## silicon, pair made of platinum at a substitutional site and zinc at a substitutional site (PtSi–ZnSi), energetically preferred configuration in each charge state
HSE results
P$_{min}$ (q = -1, E$_{F}$ at VBM), lowest principal value of the elastic dipole tensor P$_{ij}$ (P > 0 for expansion): -4.4 eV
middle eigenvalue of the elastic dipole tensor, charge state -1, E$_{F}$ at the valence band maximum (positive for lattice expansion): -1.2 eV
maximum eigenvalue of the elastic dipole tensor P$_{ij}$ for q = -1 and E$_{F}$ = E$_{VBM}$ (positive = expansive): 7.0 eV

## monoclinic hafnia, pair made of a titanium atom occupying a hafnium lattice site and interstitial nitrogen (Ti$_\text{Hf}$–N$_\text{i}$), total magnetization (μB): 1 for q = -2, 0 for q = -3, metastable minimum for q = -2
HSE results
remark: one charge is never the lowest (negative U); the same atoms are lower as another defect; such values missed their lab check
luminescence band width at 0 K for capture of an electron by the defect with charge -2: 0.48 eV